First-principles data

Compound	Symmetry	Method	Volume [Å³ per atom]
ScInZn2Rh2O8	C2/m, No. 12	HSEsol	11
Sc3C2	R-3m, No. 166	OFR2	17